{"compound": "polar o-ZrO2 co-doped with cation-site Y (12.5%) and anion-site F (6.25%)", "system": "stress-free, one quasi-random Zr28Y4O60F4 cell", "method": "r2SCAN+rVV10", "ECN(F)": 2.9, "mean bond length around F [Å]": 2.237}
{"compound": "polar o-ZrO2 co-doped with cation-site Gd (3.12%) and anion-site F (1.56%)", "system": "stress-free, one quasi-random Zr31GdO63F cell", "method": "r2SCAN+rVV10", "ECN(F)": 3.0, "mean bond length around F [Å]": 2.216}
{"compound": "antipolar orthorhombic (Pbca) HfO2 with Y on 12.5% of the cation sites and F on 6.25% of the anion sites", "system": "stress-free, one quasi-random Hf28Y4O60F4 cell", "method": "r2SCAN+rVV10", "ECN(F)": 2.8, "mean bond length around F [Å]": 2.232}
{"compound": "t-phase HfO2 (P42/nmc) doped with 3.12% Al (cation-site basis) and 1.56% F (anion-site basis)", "system": "stress-free, one quasi-random Hf31AlO63F cell", "method": "r2SCAN+rVV10", "remark": "the tetragonal cell is distorted, and is tetragonal only on average; the atoms moved further after the cell was relaxed, which leaves some stress", "ECN(F)": 1.2, "mean bond length around F [Å]": 1.887}
{"compound": "t-phase HfO2 (P42/nmc) doped with 6.25% La (cation-site basis) and 3.12% F (anion-site basis)", "system": "stress-free, one quasi-random Hf30La2O62F2 cell", "method": "r2SCAN+rVV10", "remark": "the tetragonal cell is distorted, and is tetragonal only on average", "ECN(F)": 2.7, "mean bond length around F [Å]": 2.202}
{"compound": "t-phase HfO2 (P42/nmc) doped with 3.12% Sc (cation-site basis) and 1.56% F (anion-site basis)", "system": "stress-free, one quasi-random Hf31ScO63F cell", "method": "r2SCAN+rVV10", "ECN(F)": 2.7, "mean bond length around F [Å]": 2.191}
{"compound": "antipolar ZrO2 (orthorhombic, Pbca, No. 61) with site occupancies of 6.25% Gd (cation) and 3.12% F (anion)", "system": "stress-free, one quasi-random Zr30Gd2O62F2 cell", "method": "r2SCAN+rVV10", "ECN(F)": 3.0, "mean bond length around F [Å]": 2.225}
{"compound": "tetragonal (P42/nmc) HfO2 with N on 3.12% of the anion sites and F on 3.12% of the anion sites", "system": "stress-free, Hf32O60N2F2 cell", "method": "r2SCAN+rVV10", "remark": "the tetragonal cell is distorted, and is tetragonal only on average", "ECN(F)": 2.7, "mean bond length around F [Å]": 2.208}